With PBE, we obtain for HgSiN₂ (P3m1) a minimum optical phonon frequency ω_min at the Γ point (imaginary modes negative) of 70.54 cm-1.

With PBEsol, we obtain for rock-salt TiN (Fm-3m) (-2% uniaxial strain along [001]) a minimum optical phonon frequency ω_min at the Γ point (imaginary modes negative) of 524.7 cm-1.

Calculations on Fe₂Au₃Ni₃ (Pmmm) with EAM (force field) yield a minimum optical phonon frequency ω_min at the Γ point (imaginary modes negative) of 75.25 cm-1.

With PBEsol, we obtain for theta-TaN (P-6m2) (+1.6% uniaxial strain along [1-100]) a minimum optical phonon frequency ω_min at the Γ point (imaginary modes negative) of 514.9 cm-1.

Calculations on Fe₂GaSi (P6̄m2) with MACE-MPA-0 (machine-learned potential) yield a minimum optical phonon frequency ω_min at the Γ point (imaginary modes negative) of 81.68 cm-1.

With PBE, we obtain for CuPt-type In₀.₅Ga₀.₅As (biaxially strained by +1% in the (0001) plane) a minimum optical phonon frequency ω_min at the Γ point (imaginary modes negative) of 49.19 cm-1.

With PBE, we obtain for ordered Mg₀.₇₅Zn₀.₂₅O (P4̄3m) (biaxially strained by -1.5% in the (001) plane, cell otherwise fixed) a minimum optical phonon frequency ω_min at the Γ point (imaginary modes negative) of 175.3 cm-1, an average high-frequency dielectric constant of 3.324, a long-wavelength index of refraction (isotropic average) of 1.823 and a birefringence n∥ − n⊥ relative to the optic axis of -0.003.

With PBEsol, we obtain for GeMgSeTe (P4/mmm) a minimum optical phonon frequency ω_min at the Γ point (imaginary modes negative) of -99.86 cm-1.